According to r2SCAN, Ga4SnS7 [#7] has a rms displacement at 298 K (S, a) of 0.129 Å, a rms displacement at 298 K (S, b) of 0.112 Å and a rms displacement at 298 K (S, c) of 0.115 Å.

According to r2SCAN, orthorhombic neodymium gallate has a rms displacement at 298 K (O, a) of 0.077 Å, a rms displacement at 298 K (O, b) of 0.075 Å and a rms displacement at 298 K (O, c) of 0.074 Å.

According to r2SCAN, perovskite YGaO3 has a rms displacement at 298 K (Y, a) of 0.062 Å, a rms displacement at 298 K (Y, b) of 0.068 Å, a rms displacement at 298 K (Y, c) of 0.067 Å, a rms displacement at 298 K (Ga, a) of 0.061 Å, a rms displacement at 298 K (Ga, b) of 0.058 Å and a rms displacement at 298 K (Ga, c) of 0.060 Å.

At the r2SCAN level, BeAs2 [#15] shows a rms displacement at 298 K (Be, a) of 0.090 Å, a rms displacement at 298 K (Be, b) of 0.090 Å, a rms displacement at 298 K (Be, c) of 0.090 Å, a rms displacement at 298 K (As, a) of 0.077 Å, a rms displacement at 298 K (As, b) of 0.077 Å and a rms displacement at 298 K (As, c) of 0.077 Å.